InGaZnO4 in the amorphous state, In atom (bonded to 5 O; 3.79 Å from the defect) at an O vacancy holding two H (charge 0; as one H on metal and a hydroxyl; the missing O was bonded to 3 In; nearest metals In at 2.0 Å, In at 2.1 Å, In at 2.3 Å, Zn at 3.0 Å and Zn at 3.2 Å)
functional: HSE06 on r2SCAN geometries
remark: such values missed their lab check, which had only other elements; a learned potential made the glass; it may ionize in a larger cell; includes a lasting rearrangement of the glass
C_Q (e²qQ/h) of ¹¹⁵In: 400 MHz